Simulation summary

* B3Re7 in P63mc, #186: r²SCAN first-neighbor distance r(Re–B) 2.19 Å
* LaOScY2 in P4/mmm, #123: r²SCAN mean atomic volume 24.5 A^3/atom
* BaBiO3 in R-3, #148: r²SCAN Ba 5d partial density of states at the Fermi level per eV per Ba atom 0.010, Bi 6s partial density of states at the Fermi level per eV per Bi atom 0.060, Bi 6p partial density of states at the Fermi level per eV per Bi atom 0.002, O 2p partial density of states at the Fermi level per eV per O atom 0.053
* BiO12Tl2W3 in R-3m, #166: r²SCAN formation energy from the elements -1.87 eV/atom
* MnRhGa in P63/mmc: r²SCAN Mn 3d electron count per atom (filled states) 5.5, occupied Mn 3d band center relative to the Fermi level -2.87 eV, Rh 4d electron count per atom (filled states) 8.5, occupied Rh 4d band center relative to the Fermi level -2.68 eV, Ga 4s electron count per atom (filled states) 1.2, occupied Ga 4s band center relative to the Fermi level -7.34 eV
* C8H20Cl4CuN2O4 in P21/c, #14: r²SCAN+rVV10 effective mass of electrons 4.10 mₑ
* AgIn3La4 in P4/mmm, #123: r²SCAN wavelength of the reflectance dip 700 nm, minimum reflectance of the dip 57 %
* Ag3Cu3P2S8 in P1: r²SCAN Ag 4d electron count per atom (filled states) 9.8, Ag 4d-band center vs. VBM (occupied states) -3.65 eV, Cu 3d electron count per atom (filled states) 9.8, Cu 3d-band center vs. VBM (occupied states) -1.86 eV, P 3p electron count per atom (filled states) 2.8, S 3p electron count per atom (filled states) 4.7
* SiTa5 in Cmmm, #65: r²SCAN plasma frequency 3.74 eV, root-mean-square Fermi velocity 4.20 ×10⁵ m/s, electrical resistivity times electron MFP 15.6 ×10⁻¹⁶ Ω m², ωp,min 3.20 eV, maximum plasma frequency 4.17 eV, ρ × λ (best axis) 12.9 ×10⁻¹⁶ Ω m²
* Sn2SeS3 in Pmn21: r²SCAN+SOC Eg (r2SCAN+SOC) 1.19 eV
* Pd7Sn3 in C2/m: r²SCAN worst-axis resistivity scaling figure of merit ρ0 × λ 17.5 ×10⁻¹⁶ Ω m²
* AlMnPd6 in P4/mmm, #123: r²SCAN volume-specific absorption cross-section σ_abs/V of a small sphere in H₂O (400–700 nm) 15 μm²/μm³, volume-specific absorption cross-section σ_abs/V of a small sphere in H₂O (700–1350 nm) 5.3 μm²/μm³
* Ge2NiSc6 in P-62m, #189: r²SCAN Sc 3d partial density of states at the Fermi level per eV per Sc atom 0.75, Ni 3d partial density of states at the Fermi level per eV per Ni atom 0.35, Ge 4s partial density of states at the Fermi level per eV per Ge atom 0.008, Ge 4p partial density of states at the Fermi level per eV per Ge atom 0.27
* AgLaTe2 in P21/c, #14: r²SCAN+rVV10 theoretical min. direct gap (incl. SOC) 0.79 eV
* ClI2K7O2 in I4/mmm, #139: r²SCAN+rVV10 effective mass of electrons 0.42 mₑ
* La2NSn in Cccm, #66: r²SCAN+rVV10 reflectance at a wavelength of 450 nm 33 %, reflectance at a wavelength of 550 nm 37 %, reflectance at a wavelength of 633 nm 38 %, reflectance at a wavelength of 650 nm 38 %
* Al2Na2S6Sn in C2/m, #12: r²SCAN theoretical energy gap 2.13 eV
* VCo2Zn in Fm-3m: r²SCAN average partial charge on vanadium by Bader partitioning 1.02 e, average partial charge on cobalt by Bader partitioning -0.50 e, average partial charge on zinc by Bader partitioning -0.02 e
* BaAg2SnF8 in P2/m: r²SCAN stiffness coefficient c11 67.7 GPa, stiffness coefficient c12 36.4 GPa, stiffness coefficient c13 28.7 GPa, stiffness coefficient c22 116 GPa, stiffness coefficient c23 36.2 GPa, stiffness coefficient c33 60.1 GPa
* Br6Cs2Cu2Rb in C2/m, #12: r²SCAN+rVV10 magnetic moment 0.09 μ_B/atom
* As6Ba3Th2Zr in C2/m, #12: HSE06 theoretical minimum direct energy gap 0.77 eV, theoretical Eg^SOC 0.15 eV, theoretical min. direct gap (incl. SOC) 0.57 eV
* Br4Cl2Cs2Te in I4/mmm, #139: r²SCAN+SOC valence-band spin splitting 0.00 meV, spin-splitting parameter α of the valence band 0.00 eV Å, energy separation of the spin-split conduction bands 0.00 meV, conduction-band spin-splitting constant α 0.00 eV Å
* AlCrIr2 in I4/mmm, #139: r²SCAN Re(ε) at 633 nm 14, imaginary part of the dielectric constant at a wavelength of 633 nm 29
* BaGaMg2Ru in P4/mmm, #123: r²SCAN Ba 5d partial density of states at the Fermi level per eV per Ba atom 0.56, Ru 4d partial density of states at the Fermi level per eV per Ru atom 0.37, Ga 4s partial density of states at the Fermi level per eV per Ga atom 0.014, Ga 4p partial density of states at the Fermi level per eV per Ga atom 0.66
* Ga9Pt2Tb3 in Immm, #71: r²SCAN mean atomic volume 18.3 A^3/atom
* YSc4Mg2 in Cmmm: r²SCAN N(EF) 0.84 per eV per atom
* AgZn3Zr4 in P4/mmm, #123: r²SCAN average partial charge on zirconium by Bader partitioning 1.14 e, average partial charge on silver by Bader partitioning -1.32 e, average partial charge on zinc by Bader partitioning -1.08 e
* Nd2Ni7P4 in Pmn21, #31: r²SCAN N(EF) 0.58 per eV per atom
* Au2O11Se4 in C2/c, #15: r²SCAN mean Bader basin volume V_Bader of Au 17.5 Å3, mean Bader basin volume V_Bader of Se 15.7 Å3, mean Bader basin volume V_Bader of O 14.8 Å3
* Sr3CrSn2O9 in C2/m: r²SCAN+U shifted to the HSE06 gap theoretical absorption onset energy minus bandgap 0.55 eV, direct-transition absorption onset at α = 10 × 10⁴ cm⁻¹ 3.73 eV, linear absorption coefficient (direct transitions, 589 nm) 0.00 per μm, theoretical maximum power conversion efficiency of a 0.5 μm thick solar cell from direct absorption 5.5 %
* Au4Ca2Si3Zn in P-4m2, #115: r²SCAN L* (CIELAB colour) 78, CIELAB a* 1, b* coordinate in CIELAB colour space 1, CIE 1976 a,b chroma 2
* Ca3In2Si4 in C2/m, #12: r²SCAN mean atomic volume 23.3 A^3/atom